We ran r²SCAN on rhombohedral CB4Cl6O in R3m (+1.5% shear deformation between [0001] and [11-20]) (remark: doubtful) and found that its hole effective mass (harmonic mean over directions) is 4.372 m0. When monoclinic ordered Ba0.5Sr0.25Ca0.25S in P2/m is calculated with r²SCAN, the hole effective mass (harmonic mean over directions) is 0.644 m0, the isotropic shear modulus μ (Hill approximation) is 30.40 GPa, the modulus of elasticity (Hill average) is 75.75 GPa, the VRH Poisson's ratio is 0.246 and the polycrystalline longitudinal sound velocity is 4.885 km s⁻¹. We ran DFT-LDA on monoclinic Mg2SnCdS4 in C2/m and found that its hole effective mass (harmonic mean over directions) is 0.564 m0. We ran TASK on rhombohedral TlGaF6 in R-3 ((0001) plane strained biaxially by +3%) (remark: doubtful) and found that its hole effective mass (harmonic mean over directions) is 2.523 m0. We ran DFT-LDA on monoclinic C7H11NO4 in P21 (under an applied pressure of 1 GPa) and found that its hole effective mass (harmonic mean over directions) is 3.191 m0. When monoclinic CdMnS2 in Cm is calculated with DFT-LDA (remark: doubtful), the hole effective mass (harmonic mean over directions) is 0.859 m0. We ran MS-PBEl on RaSrBiSbO6 in F-43m and found that its hole effective mass (harmonic mean over directions) is 0.618 m0. We ran DFT-LDA on monoclinic C4H4I2CdN2 in C2/c and found that its hole effective mass (harmonic mean over directions) is 0.634 m0. We ran mBEEF on ScY6GaN8 in P3m1 and found that its hole effective mass (harmonic mean over directions) is 0.355 m0 and its median photon energy hν for optical transitions is 6.081 eV. We ran GGA-PBEsol on MgCd2Zn2O5 in P1 (remark: doubtful: it relaxed to a cell whose proportions differ from the given one's by over 8%) and found that its hole effective mass (harmonic mean over directions) is 0.391 m0, its isotropic shear modulus μ (Hill approximation) is 29.26 GPa, its modulus of elasticity (Hill average) is 81.13 GPa, its VRH Poisson's ratio is 0.386 and its polycrystalline longitudinal sound velocity is 5.265 km s⁻¹. We ran GGA-PBEsol on tetragonal CaAgAsS4 in I-4 (remark: doubtful) and found that its hole effective mass (harmonic mean over directions) is 5.381 m0. When tetragonal BeAg2SiTe4 in I-42m is calculated with r²SCAN, the hole effective mass (harmonic mean over directions) is 0.210 m0. When Yb2O2S in P-3m1 (at 6 GPa) is calculated with SG4 (remark: 4f levels left out), the hole effective mass (harmonic mean over directions) is 0.869 m0. We ran r²SCAN on rhombohedral B2Al5P7 in R3m (under an applied pressure of 2 GPa) and found that its hole effective mass (harmonic mean over directions) is 0.387 m0. When Sr3CaO4 in Pm-3m is calculated with r²SCAN+rVV10, the hole effective mass (harmonic mean over directions) is 0.898 m0. When orthorhombic Mg2GeO4 in Cmc21 (in the Mg2SiO4 lattice) is calculated with r²SCAN (remark: doubtful), the hole effective mass (harmonic mean over directions) is 1.369 m0.